1. (010)-oriented NiCr4 surface in No. 69, 5.8 Å thick film: PBEsol (remark: doubtful) magnetic moment 0.0 μB/atom
2. Mn2As, (110)-oriented slab, ca. 8 Å thick, outermost manganese exchanged for copper: HSE06 magnetic moment 1.2 μB/atom
3. (10-10)-oriented CoO surface in No. 186, 7.0 Å thick film: PBEsol (remark: not the ground state) magnetic moment 1.2 μB/atom
4. (100)-oriented CoBaO3 surface in No. 63, 8.5 Å thick film: HSE06 magnetic moment 0.6 μB/atom